## ordered Ga$_{0.25}$In$_{0.75}$P$_{0.5}$Sb$_{0.5}$ [Amm2]
DFT (PBEsol) results
formation energy: -0.10 eV per atom

## Ag$_6$Pd [R$\bar{3}$m]
PET-OMat-S (machine-learned potential) results
remark: without LO-TO splitting
highest optical phonon frequency at Γ: 152 1/cm

## CoFeB$_2$ [Amm2], ε$_{biax}$ = +3% in the (100) plane, all other strains zero
DFT (LDA) results
computed electronic band gap: 0.00 eV

## CrCdTlBr$_6$ [P312]
rMS-RPBEl results
remark: doubtful: it includes the strain energy of another functional's geometry
formation energy: -0.80 eV per atom

## Gd2S3-type yttrium sesquioxide [Pnma]
DFT (r2SCAN) results
computed electronic band gap: 3.30 eV
experimental value: Y2O3 (cubic, Ia-3): band gap = 5.6 eV

## RbDySe$_2$ [R$\bar{3}$m]
AM05+U results
remark: doubtful: the run may have ended in a false, metastable or unconverged electronic or spin state
N(E) within ~0.2 eV of E$_F$: 1.237 states/eV per atom
Fermi-surface average of v$_F$: 0.682 10⁵ m/s
spin polarization around the Fermi energy: -85.54 %
largest atomic spin magnetic moment: 4.740 μ_B

## IrMnO$_4$ [P2$_1$], in the unit cell of MnCoO$_4$
rVV10 results
B$_0$: 110 GPa

## Ag$_7$LaO$_{12}$ [Im$\bar{3}$]
MACE-MPA-0 (machine-learned potential) results
formation energy: -0.55 eV per atom